Computed values

Q: What does DFT-r2SCAN give for Ir substituting for Ta (Ir_Ta) in alpha-tantalum hemicarbide (1 out of 18)?
A: The substitution energy E_sub is 1.98 eV.

Q: What does TM give for As substituting for Ge (site 8 of 8) in Sn3Ge8Si (Cm) (1 in 24) (remark: doubtful: it includes the strain energy of another functional's geometry)?
A: The substitution energy E_sub is 0.30 eV.

Task: estimate the DFT-PBEsol result for Cd substituting for Mo in TaMoN (P4/nmm) (1 in 8).
Answer: substitution energy E_sub 2.92 eV

Q: What does DFT-PBEsol give for Ga substituting for Zn (Ga_Zn) in LaZnC (No. 12) (1 out of 8)?
A: The substitution energy E_sub is -0.65 eV.

Task: estimate the r²SCAN+D4 result for H substituting for O (site 1 of 3) in LaB3O6 (C2/c) (1 in 36).
Answer: substitution energy E_sub 6.92 eV

Q: What does DFT-r2SCAN give for W substituting for Ta (W_Ta) (site 1 of 2) in Ta2MoAlN2 (No. 11) (1 out of 8)?
A: The substitution energy E_sub is 2.09 eV.

Task: estimate the DFT-r2SCAN result for Cd substituting for Cu (Cd_Cu) in Pt2CuAl (No. 123) (1 out of 8).
Answer: substitution energy E_sub 0.55 eV

Task: estimate the PET-OMat-S (machine-learned potential) result for Nb substituting for Hf in Ba3Hf2ZrO9 (P-3m1) (1 in 6).
Answer: substitution energy E_sub 2.80 eV

Q: What does r²SCAN+rVV10 give for O substituting for S (O_S) in AuGaS2 (No. 166) (1 out of 14)?
A: The substitution energy E_sub is -0.84 eV.

Task: estimate the DFT-r2SCAN result for Mo substituting for Ta (Mo_Ta) (site 1 of 2) in Ta2NbVO10 (No. 38) (1 out of 4).
Answer: substitution energy E_sub 3.36 eV

Q: What does SevenNet-0 (machine-learned potential) give for Hf substituting for Gd (Hf_Gd) (6-fold site) in Gd7RuI12 (No. 148) (1 out of 14)?
A: The substitution energy E_sub is 2.44 eV.

Q: What does DFT-r2SCAN give for Sn substituting for Cu (Sn_Cu) in chalcopyrite copper gallium telluride (1 out of 8)?
A: The substitution energy E_sub is 2.15 eV.

Task: estimate the MACE-MPA-0 (machine-learned potential) result for P substituting for N (P_N) (site 1 of 3) in Mg2TiSiN4 (No. 31) (1 out of 16).
Answer: substitution energy E_sub 3.14 eV

Task: estimate the DFT-r2SCAN result for Ca substituting for Mg (Ca_Mg) (site 1 of 2) in MgBiO3 (No. 146) (1 out of 8).
Answer: substitution energy E_sub -1.11 eV

Task: estimate the vdW-DF2 result for P substituting for B (P_B) (3-fold site) in UNiB4 (No. 139) (1 out of 32) (remark: doubtful: it includes the strain energy of another functional's geometry).
Answer: substitution energy E_sub 1.10 eV

Q: What does PET-MAD-S 1.6 (machine-learned potential) give for S substituting for Se in skippenite (Bi2Se2Te) (R-3m) (1 in 14) (remark: doubtful: it includes the strain energy of another functional's geometry)?
A: The substitution energy E_sub is 0.08 eV.

Task: estimate the DFT (LDA) result for S substituting for Te (S_Te) in palladium ditelluride (PdTe2) (No. 205) (1 out of 16) (remark: doubtful: it includes the strain energy of another functional's geometry).
Answer: substitution energy E_sub 0.36 eV

Task: estimate the DFT-PBEsol result for Ta substituting for W (Ta_W) in tungsten dinitride (WN2) (No. 227) (1 out of 8).
Answer: substitution energy E_sub -0.05 eV

Task: estimate the SevenNet-0 (machine-learned potential) result for Ru substituting for Ta in beta-Li3TaO4 (C2/c) (1 in 4).
Answer: substitution energy E_sub 7.57 eV

Q: What does DFT-r2SCAN give for S substituting for As (S_As) (site 3 of 4) in Al4As3Sb (No. 8) (1 out of 12)?
A: The substitution energy E_sub is 0.49 eV.

Task: estimate the DFT-r2SCAN result for Te substituting for S (Te_S) in a sheet of InBiS (1 out of 12).
Answer: substitution energy E_sub 0.45 eV

Q: What does PET-OMat-S (machine-learned potential) give for Bi substituting for Mg in MgPbSe2 (R3m) (1 in 7)?
A: The substitution energy E_sub is 1.97 eV.

Task: estimate the BEEF-vdW result for Sb substituting for Si in Sc4SiTe3 (I4/mmm) (1 in 4) (remark: doubtful: it includes the strain energy of another functional's geometry).
Answer: substitution energy E_sub -0.71 eV

Q: What does DFT-PBEsol give for Cd substituting for Ga (Cd_Ga) in InGaSn2 (No. 123) (1 out of 8) (remark: doubtful: the k-mesh, or the interpolation on it, may be too coarse)?
A: The substitution energy E_sub is 0.54 eV.

Task: estimate the r²SCAN+SOC result for In substituting for Ga (site 2 of 2) in Ga4Al3P7 (Imm2) (1 in 8).
Answer: substitution energy E_sub 0.42 eV

Task: estimate the DFT-HSE06 result for Hf substituting for Ti (Hf_Ti) in ilmenite-type nickel(II) titanate (1 out of 8) (remark: not the ground state).
Answer: substitution energy E_sub -0.54 eV

Task: estimate the DFT (LDA) result for Pb substituting for Bi (site 1 of 2) in SiBi4Te7 (P-3m1) (1 in 16).
Answer: substitution energy E_sub -0.12 eV

Q: What does MACE-MPA-0 (machine-learned potential) give for N substituting for O (N_O) (next to 4 Er) in pyrochlore erbium stannate (1 out of 28)?
A: The substitution energy E_sub is 4.71 eV.

Q: What does MACE-MPA-0 (machine-learned potential) give for Cl substituting for Se (Cl_Se) in Pb4S3Se (No. 47) (1 out of 4) (remark: doubtful: it includes the strain energy of another functional's geometry)?
A: The substitution energy E_sub is -0.49 eV.

Q: What does PET-OMat-S (machine-learned potential) give for Fe substituting for Ni (Fe_Ni) in Ba3CaNi (No. 166) (1 out of 7)?
A: The substitution energy E_sub is 1.80 eV.

Q: What does DFT-r2SCAN give for Ga substituting for Si in NbCoSi (P4/nmm) (1 in 8)?
A: The substitution energy E_sub is 1.26 eV.

Task: estimate the DFT-PBEsol result for Pb substituting for Ga (Pb_Ga) (next to 3 As and 1 P) in Ga7P4As3 (No. 44) (1 out of 14).
Answer: substitution energy E_sub 2.00 eV